4H-tin(IV) sulfide, substitutional gallium impurity at the tin site (Ga_{Sn}); the study of a defect (r2SCAN+rVV10, along one configuration coordinate); defect electron-phonon coupling strength (Huang-Rhys S): 20.1; RT width of the acceptor PL band: 0.41 eV